Simulation summary

formula  symmetry  case  method  pair binding energy (Fermi level at the host's own trapped hole's level, positive if bound) [eV]  pair binding energy (E_F = E_v + E_g/2, positive if bound) [eV]  pair binding energy (neutral defects, positive if bound) [eV]
monoclinic HfO2  P21/c  Si on Hf's site next to a vacancy of O  HSE  0.61  1.20  0.84